Zn4SeTe3 [P4/mmm] was studied in DFT-LDA (remark: without LO-TO splitting), where its highest-frequency Γ mode without LO–TO splitting equals 164 cm^-1.